First-principles data

We ran r2SCAN+rVV10 on the OH/wurtzite ZnO(10-10) adsorption system, fluorinated surface with 11.9 fluorine atoms/nm² (adsorbed as the whole molecule, 0.75 per square nanometre) (remark: the gap nearly closes, so it's sensitive to the cell and method; the surface is metastable, as it has a lower form; a bond of the surface opens) and found that its length of the shortest adsorbate-to-surface O-Zn bond is 2.01 angstrom and its largest change in d(O–H) from the free to the adsorbed molecule is -0.004 angstrom.